| Crystal | Space group | Functional | Remark | Result |
|---|---|---|---|---|
| GaHfSe | P4/nmm | r²SCAN | metallic, and in good metals electrons carry most of the heat | electronic thermal conductivity by Wiedemann Franz at 300 K 28 W/(m K); bulk over shear modulus 2.11; longitudinal sound speed 4.42 km/s; transverse sound speed 2.38 km/s; mean sound speed 2.66 km/s; Debye temperature 297 K; minimum lattice thermal conductivity 0.72 W/(m K) |
| RuCo<sub>3</sub>La<sub>4</sub>O<sub>12</sub> | P-1, triclinic | r²SCAN+U | - | energy above hull 0.0 meV/atom; density 7.01 g/cm³ |